formula	symmetry	theory	K<sub>0</sub> [GPa]
Ca<sub>2</sub>GeSe<sub>4</sub>	Pnma	r2SCAN+rVV10	39